Simulation summary

| Compound | Case | Method | Remark | Height h of N above the top atoms of the bare surface [Å] | Shortest N–Mo distance [Å] | Distance from N to its nearest N neighbor in the adlayer [Å] | net Bader charge of N [e] |
|---|---|---|---|---|---|---|---|
| the transition state for diffusion of N into the stepped Mo(321) surface | the most weakly bound atom of an adsorbed layer of 10.8 N atoms/nm² (6 per cell), with the others left on the surface, between its most stable site up to 2.15 Å deep and that 2.15 to 4.3 Å deep | rev-vdW-DF2 | a whole plane shifted sideways, so it may depend on the slab's size | -3.19 | 1.93 | 4.05 | -1.34 |